1. tetragonal NbTi₂N₃ (space group I4/mmm), (001) slab, 6.4 Å film: r2SCAN+rVV10 (remark: doubtful: it includes the strain energy of another functional's geometry) E_surf 1.83 J/m2
2. trigonal Li₃Cl₂Br (space group P3m1), sulfur-on-bromine substitution (SBr) (site 2 of 2), 1 in 8: PET-OMat-S+D3(BJ) (machine-learned potential) substitution energy E_sub 2.67 eV
3. hexagonal ordered Ta₀.₅Nb₀.₅C (space group P6̄m2), (112̄0) slab, 5.5 Å film: RPBE (remark: doubtful: it includes the strain energy of another functional's geometry) E_surf 1.90 J/m2
4. tetragonal Pt₃NiSi₄ (space group I4mm), neutral platinum vacancy defect (VPt) (10-fold site), 32-atom cell: DFT (PBE) mean density of states in a window of roughly ±0.4 eV centred on E_F 0.298 states/eV per atom
5. tetragonal Mg₃H₂Cl₄ (space group I4/mmm): DFT-LDA calculated direct band gap 3.540 eV
6. hexagonal ordered Hf₀.₅Zr₀.₅ (space group P6̄m2), (112̄0) slab, 9.6 Å film: DFT (PBE) E_surf 1.74 J/m2
7. monoclinic ordered Cd₀.₄Zn₀.₆S (space group Cm), neutral zinc interstitial (Znᵢ), 30-atom cell: DFT (PBE) calculated largest energy gap near the Fermi level 0.751 eV, calculated energy separation between the highest filled and lowest empty states 0.751 eV
8. SnSi4C3Ge2 (space group R3m), (11-20) surface, 7.0 Å film: r2SCAN+SOC WF 4.67 eV
9. IrCoGeSi (space group P21), (100) surface, 4.6 Å film: r2SCAN meta-GGA (remark: doubtful: it includes the strain energy of another functional's geometry) E_surf 1.59 J/m2
10. hexagonal ordered InTe₀.₅Se₀.₅ (space group P6₃mc), tin-on-indium substitution (SnIn) (next to 1 In and 3 Se), 1 in 16: r2SCAN+D3(BJ) (remark: doubtful: the moment doesn't fit the electron count, so bands are partly filled on this k-mesh) calculated energy separation between the highest filled and lowest empty states 0.000 eV
11. trigonal WSSe (space group P3̄m1), freestanding sheet, 1 layer: DFT-LDA (remark: doubtful) VBM depth below vacuum 5.74 eV
12. PtNiSi2 (space group Pmn21), (100) surface, 3.5 Å film: DFT (PBEsol) WF 4.58 eV
13. orthorhombic NiFeB₂ (space group Pmn2₁), (010) slab, 5.1 Å film: PET-OMat-S (machine-learned potential) E_surf 2.09 J/m2
14. orthorhombic Hg₂K (space group Imma), (110) slab, 6.7 Å film: DFT (PBE) (remark: doubtful) mean density of states in a window of roughly ±0.2 eV centred on E_F 0.547 states/eV per atom
15. trigonal Cd₂PI (space group P3m1), (112̄0) slab, 4.3 Å film: DFT (PBE) (remark: doubtful: it includes the strain energy of another functional's geometry) E_surf 0.22 J/m2
16. ZnCr2O4 (space group Fd-3m): PBE0 (remark: not the ground state) calculated largest energy gap near the Fermi level 4.943 eV, calculated energy separation between the highest filled and lowest empty states 4.943 eV, largest atomic spin magnetic moment 2.911 μ_B